DFT results

| Crystal | Symmetry | System | Method | Result |
|---|---|---|---|---|
| ZrPtSSe3 | P3m1 | neutral Zr vacancy, 24-atom cell | rev-vdW-DF2 | density of states within about 0.4 eV of the Fermi energy 0.438 states/eV per atom |
| Co2NiRuSi8 | I4/mmm | - | DFT (PBEsol) | formation energy per atom -0.49 eV atom⁻¹ |